Formula & Space group & Method & Colour CIELAB (L*) & Colour CIELAB (a*) & Colour CIELAB (b*) & Colour CIELAB (C*) \\
\hline
Ir$_3$Sr$_2$Sb$_4$ & Fmmm & r²SCAN & 75 & 0.00 & -4 & 4 \\